R3m InGaZnO<sub>4</sub> with Hf substituted for 6.25% of the In atoms (7.7×10²⁰ cm⁻³), crystal with Ga and Zn in separate layers, periodic array of neutral dopants, at the undoped r2SCAN lattice, site symmetry 3m
functional: r²SCAN
remark: not checked against measurements; another form is close in energy, and other methods may prefer it
eigenstrain along the c axis: 0.121 %
in-plane lattice strain (⊥ c) on relaxing the cell: 0.079 %
fractional lattice constant change divided by dopant number density: 1.21 Å^3
calculated change in E<sub>g</sub> due only to the lattice strain from the dopants: -0.011 eV

InGaZnO<sub>4</sub> (space group R3m) doped with 3.1×10²¹ cm⁻³ S on 6.25% of the O sites, crystal with Ga and Zn in separate layers, periodic array of neutral dopants, site beside 1 Ga and 3 Zn, at the undoped r2SCAN lattice, site symmetry 3m
functional: r²SCAN
remark: not checked against measurements; another form is close in energy, and other methods may prefer it
eigenstrain along the c axis: 2.058 %
in-plane lattice strain (⊥ c) on relaxing the cell: 0.845 %
fractional lattice constant change divided by dopant number density: 4.07 Å^3
calculated change in E<sub>g</sub> due only to the lattice strain from the dopants: -0.165 eV

heavily B-doped 4H-SiC (P6_3mc) with 6.25% substitution on the Si sublattice (3.0×10²¹ cm⁻³), periodic array of neutral dopants, site beside 4 C (hexagonal), at the undoped r2SCAN lattice, site symmetry 3m
functional: r²SCAN
remark: not checked against measurements; another form is close in energy, and other methods may prefer it
eigenstrain along the c axis: -0.581 %
in-plane lattice strain (⊥ c) on relaxing the cell: -0.634 %
fractional lattice constant change divided by dopant number density: -2.04 Å^3
calculated change in E<sub>g</sub> due only to the lattice strain from the dopants: -0.004 eV

heavily P-doped 4H-SiC (P6_3mc) with 2.08% substitution on the Si sublattice (1.0×10²¹ cm⁻³), periodic array of neutral dopants, site beside 4 C (quasi-cubic), at the undoped r2SCAN lattice, site symmetry 3m
functional: r²SCAN
remark: not checked against measurements; another form is close in energy, and other methods may prefer it
eigenstrain along the c axis: -0.053 %
in-plane lattice strain (⊥ c) on relaxing the cell: -0.068 %
fractional lattice constant change divided by dopant number density: -0.63 Å^3
calculated change in E<sub>g</sub> due only to the lattice strain from the dopants: -0.001 eV

4H-SiC (P63mc) with P on 1.56% of the C sites (7.6×10²⁰ cm⁻³), periodic array of neutral dopants, site beside 4 Si (hexagonal), at the undoped r2SCAN lattice, site symmetry 3m
functional: r²SCAN
remark: not checked against measurements; another form is close in energy, and other methods may prefer it
eigenstrain along the c axis: 0.327 %
in-plane lattice strain (⊥ c) on relaxing the cell: 0.306 %
fractional lattice constant change divided by dopant number density: 4.14 Å^3
calculated change in E<sub>g</sub> due only to the lattice strain from the dopants: 0.000 eV